With GGA-PBEsol, we obtain for rhombohedral Sn₂GaCuO₆ (R3, No. 146) a bulk modulus B_0 of 157 GPa.

With BEEF-vdW, we obtain for SiBiSe3 (R-3) a bulk modulus B_0 of 18 GPa.

With r²SCAN, we obtain for Al3Cu2Ni (Imma) a bulk modulus B_0 of 125 GPa.

Calculations on SrNi2Zn3 (P6/mmm) with GGA-PBEsol yield a bulk modulus B_0 of 92 GPa.

Calculations on tetragonal NiIr₂Ta (P4/mmm, No. 123) with HSE yield a bulk modulus B_0 of 315 GPa.

With PET-OMat-S (machine-learned potential), we obtain for MoNiCu2 (P4mm) a bulk modulus B_0 of 177 GPa.

With SevenNet-0+D3(BJ) (machine-learned potential), we obtain for trigonal H₂AsPZrO₆ (P3, No. 143) a bulk modulus B_0 of 26 GPa.

With GFN1-xTB (tight binding), we obtain for orthorhombic ordered Ga₀.₇₅Al₀.₂₅P₀.₇₅Sb₀.₂₅ (Amm2, No. 38) a bulk modulus B_0 of 66 GPa.

Calculations on SnPbTi2O6 (I4mm) with GGA-PBEsol yield a bulk modulus B_0 of 73 GPa.

Calculations on rhombohedral PdHf₂N (R3m, No. 160) with GGA-PBEsol yield a bulk modulus B_0 of 192 GPa.

Calculations on orthorhombic Al₅NbTi₂ (Pmmm, No. 47) with GGA-PBEsol yield a bulk modulus B_0 of 124 GPa.

With PET-OMAD-S (machine-learned potential), we obtain for triclinic WScBe₂S₃O₃ (P1, No. 1) a bulk modulus B_0 of 118 GPa.

With PET-MAD-S 1.6 (machine-learned potential), we obtain for orthorhombic PbBiZr₂La₂ (Imma, No. 74) a bulk modulus B_0 of 59 GPa.

Calculations on rhombohedral InZn₂N (R3̄m, No. 166) with SevenNet-l3i5 (machine-learned potential) yield a bulk modulus B_0 of 60 GPa.

With PET-MAD-S 1.6 (machine-learned potential), we obtain for triclinic ordered BaAs₁.₂₅P₁.₇₅ (P1, No. 1) a bulk modulus B_0 of 36 GPa.

With MACE-MPA-0 (machine-learned potential), we obtain for orthorhombic V₂CSi (Pmn2₁, No. 31) a bulk modulus B_0 of 172 GPa.

Calculations on CaMgTe2 (R-3m) with GGA-PBEsol yield a bulk modulus B_0 of 45 GPa.

Calculations on hexagonal TiTa₄N₅ (P6̄m2, No. 187) with SevenNet-l3i5 (machine-learned potential) yield a bulk modulus B_0 of 315 GPa.

With PET-OMAD-S (machine-learned potential), we obtain for tetragonal ordered In₀.₅Ga₀.₅Sb (P4/nmm, No. 129) (remark: doubtful: the cell is unstable against strain in DFT) a bulk modulus B_0 of 46 GPa.

Calculations on tetragonal In₄NPAs₂ (I4̄, No. 82) with GFN1-xTB (tight binding) yield a bulk modulus B_0 of 60 GPa.

Calculations on orthorhombic Ru₃Ta₂Nb (Cmmm, No. 65) with GGA-PBEsol yield a bulk modulus B_0 of 250 GPa.

With HSE06+D3(BJ), we obtain for monoclinic ordered AsSeI₀.₇₅Br₀.₂₅ (Cm, No. 8) a bulk modulus B_0 of 24 GPa.

With r²SCAN, we obtain for triclinic Nb₃HfTa₄C₄ (P1, No. 1) a bulk modulus B_0 of 239 GPa.

Calculations on rhombohedral ZrSc₂MgO₆ (R3, No. 146) with rigid-ion Morse (force field) yield a bulk modulus B_0 of 184 GPa.